DFT results

1. amino-functionalized HfO2(001) (monoclinic phase, μ-NH2 coverage 3.8/nm², μ-OH coverage 3.8/nm²), RuO4 adsorbed, 1.06 nm² cell, gas at 10 Pa: transition-state theory on rev-vdW-DF2//r2SCAN+rVV10 (remark: not checked against measurements; includes a rearrangement of the surface; the slab has a lower form) log10 θeq of the intact molecule at 250 °C, neglecting reactions -7.5
2. TiN(100) (clean surface), RuO4 adsorbed on a full inhibitor layer of 1-hexyne (bound by BuCCH → C6H9* + ½ H2; 5.6 per nm²), less one molecule per cell,, 1.78 nm² cell, gas at 10 Pa: transition-state theory on r2SCAN+rVV10 (remark: not checked against measurements; its electronic state is in doubt; the adsorbed precursor is ionized, so this holds only at about one per cell; with estimated vibrations) log10 θeq of the intact molecule at 250 °C, neglecting reactions -2.4
3. Ru(0001) (clean surface), methanesulfonic acid adsorbed, 1.01 nm² cell, gas at 10 Pa: transition-state theory on optB88-vdW//r2SCAN+rVV10 (remark: not checked against measurements; a lower, reacted state exists) log10 θeq of the intact molecule at 250 °C, neglecting reactions -4.5
4. methyl-terminated amorphous SiO2 with residual OH (2.8 Si-CH3 and 1.4 OH per nm²), a model of SiOCH, dicarbonyl(cyclopentadienyl)cobalt adsorbed on a full inhibitor layer of acetic acid (bound by AcOH + OH* → C2H3O2* + H2O; 0.7 per nm²), 1.45 nm² cell, gas at 10 Pa: transition-state theory on ωB97M-V//r2SCAN+rVV10 (remark: not checked against measurements; one patch of a glass that a learned potential made; the slab may have a lower form; with estimated vibrations) log10 θeq of the intact molecule at 250 °C, neglecting reactions -6.1
5. W(110) (clean surface), tetrakis(dimethylamido)hafnium adsorbed on a full inhibitor layer of 1-hexene (bound by BuCHCH2 → C6H11* + ½ H2; 3.4 per nm²), 1.48 nm² cell, gas at 10 Pa: transition-state theory on r2SCAN+rVV10 (remark: not checked against measurements; with estimated vibrations) log10 θeq of the intact molecule at 250 °C, neglecting reactions -7.6
6. Cu(111) (clean surface), bis(diethylamino)silane adsorbed on a full inhibitor layer of butanethiol (bound by BuSH → C4H9S* + ½ H2; 6.1 per nm²), less one molecule per cell,, 1.48 nm² cell, gas at 10 Pa: transition-state theory on rev-vdW-DF2//r2SCAN+rVV10 (remark: not checked against measurements; with estimated vibrations) log10 θeq of the intact molecule at 250 °C, neglecting reactions -10.2